Computed values

When the (112̄0) face of CuFeOSe in No. 156 (slab thickness = 5.2 Å) is calculated with GGA-PBE (remark: not the ground state), the surface energy γ is 0.07 J/m2.
When the (11-20) surface of Ge3C in R3m (5.4 Å film) is calculated with DFT-LDA, the workfunction is 4.88 eV.
We ran r2SCAN+rVV10 on antimony on the sulfur site (Sb(S)) (next to 3 Ta) in MoS₂Se₂Ta in No. 156 (1 out of 8) and found that its electronic DOS in a window of about ±0.4 eV centered on the Fermi energy is 0.333 states/eV per atom.
When the (11-20) surface of In2GaAl2As5 in R3m (8.4 Å film) is calculated with DFT-LDA, the computed minimum direct band gap is 1.116 eV.